DFT results

Pb4CdS3Se2 (R3m) by SCAN+rVV10 (remark: doubtful: it includes the strain energy of another functional's geometry) → enthalpy of formation -0.6 eV per atom
KCaHf2O6 (Cmmm, no. 65) by SevenNet-0 (machine-learned potential) → lowest Γ-point phonon frequency excluding acoustic modes (imaginary reported as negative) -125.4 1/cm
TiSiP (P4/nmm, no. 129) by r²SCAN → elastic constant C33 295.1 GPa, elastic constant C44 54.53 GPa, Poisson's ratio νH in the Hill approximation 0.240, vL (polycrystal) 8.123 km/s, transverse wave speed cT in a polycrystalline solid 4.753 km/s, ΘD (elastic) 639.9 K
Co3Pd (P-6m2, no. 187) by PBEsol → mean atomic volume 12 Å3/atom
Cr2Pd3Pt3 (Fmmm, no. 69) by r²SCAN (remark: not the ground state) → enthalpy of formation -0.2 eV per atom
Rb3K2LiP2 (R-3m, no. 166) by HSE06 → enthalpy of formation -0.3 eV per atom
NaLiV2S4 (P-3m1) by PBEsol → elastic constant C13 39.21 GPa, elastic constant C33 152.7 GPa, elastic constant C44 50.62 GPa, Poisson's ratio νH in the Hill approximation 0.221, vL (polycrystal) 6.748 km/s, transverse wave speed cT in a polycrystalline solid 4.040 km/s
Sc5Co4Sb (P4/mmm, no. 123) by mBEEF (remark: doubtful: it includes the strain energy of another functional's geometry) → enthalpy of formation -0.4 eV per atom
Sn3Bi2Se3Te3 (C2/m, no. 12) by r²SCAN → average of the 6 shortest interatomic distances from the Bi site 3.061 Å
RuCo3Ag (R3m), at 2 GPa by LDA → density of electronic states g(E) within roughly 0.2 eV on either side of the Fermi level 1.261 states/eV per atom, spin polarization near the Fermi level -33.81 %, maximum spin magnetic moment on a single atom 1.653 μB
YNi3Si2 (P6/mmm, no. 191), keeping the YRh3Si2 lattice by LDA → density of electronic states g(E) within roughly 0.2 eV on either side of the Fermi level 0.754 states/eV per atom, maximum spin magnetic moment on a single atom 0.000 μB
Cu2MgSiSSe3 (Cm, no. 8) by PBEsol → lowest Γ-point phonon frequency excluding acoustic modes (imaginary reported as negative) 56.66 1/cm, strong-absorption edge at α = 10 × 10⁴ cm⁻¹ 2.139 eV, reflectivity at 589 nm 30.47 %, refractive index at a wavelength of 589 nm 3.405, extinction coefficient at 589 nm 0.431, refractive index at a wavelength of 193 nm 2.308
Ta2WGe2 (P4/mbm, no. 127), (001) biaxial strain, ε = -1.5% by PBEsol → mean atomic volume 16 Å3/atom
PbHg3SSe3 (P3m1, no. 156) by PBEsol → mean atomic volume 30 Å3/atom
Rh2AlInO8 (P-1, no. 2) by PBEsol → density of electronic states g(E) within roughly 0.4 eV on either side of the Fermi level 0.593 states/eV per atom
OsSe2Br12 (C2/m, no. 12) by rVV10 → net magnetization 0.1 μ_B/atom